[r²SCAN] Al₃NPAs (Imm2), under uniaxial strain of -0.5% in the [010] direction: largest N–ligand distance in the first coordination shell = 2.026 Å, average strain perpendicular to the loading direction = 0.151 %